{"formula": "WLi2F6", "sg": "P-31m", "xc": "LDA", "D(E) averaged from about 0.4 eV below to about 0.4 eV above EF [states/eV per atom]": 0.892}
{"formula": "Ga3NiRh2Hf3", "sg": "P31m", "case": "neutral antisite Ga on the Hf sublattice (GaHf), cell size N_atoms = 27", "xc": "HSE06", "D(E) averaged from about 0.4 eV below to about 0.4 eV above EF [states/eV per atom]": 0.379}
{"formula": "Cu4Pd3", "sg": "R-3", "case": "Zn-on-Cu substitution (ZnCu) (next to 8 Cu), 1-in-16 replacement", "xc": "WC", "remark": "doubtful", "D(E) averaged from about 0.4 eV below to about 0.4 eV above EF [states/eV per atom]": 0.448}
{"formula": "FeRhNi2", "sg": "P4/mmm", "case": "neutral Rh-on-Fe antisite, 32-atom cell", "xc": "PBEsol", "D(E) averaged from about 0.4 eV below to about 0.4 eV above EF [states/eV per atom]": 1.110, "near-EF spin polarization [%]": -16.77, "net spin magnetic moment per cell [Bohr magnetons]": 35.89, "maximum local spin moment [Bohr magnetons]": 2.950}
{"formula": "RhNb4", "sg": "R-3m", "case": "neutral Rh-site vacancy (VRh), cell size N_atoms = 35", "xc": "HSE06", "D(E) averaged from about 0.4 eV below to about 0.4 eV above EF [states/eV per atom]": 0.665}
{"formula": "CoPtNi3Al5", "sg": "P4mm", "xc": "PBEsol", "D(E) averaged from about 0.4 eV below to about 0.4 eV above EF [states/eV per atom]": 0.468}
{"formula": "Fe11Si5", "sg": "Pm-3m", "case": "Mn-on-Si substitution (MnSi) (site 1 of 3), 1-in-10 replacement", "xc": "PBEsol", "D(E) averaged from about 0.4 eV below to about 0.4 eV above EF [states/eV per atom]": 0.834, "near-EF spin polarization [%]": 41.33, "net spin magnetic moment per cell [Bohr magnetons]": 27.51, "maximum local spin moment [Bohr magnetons]": 2.533}
{"formula": "Sn4Cu3Ag9", "sg": "Pm", "case": "Pb-on-Sn substitution (PbSn) (site 4 of 4), 1-in-8 replacement", "xc": "PBEsol", "remark": "doubtful", "D(E) averaged from about 0.4 eV below to about 0.4 eV above EF [states/eV per atom]": 0.288}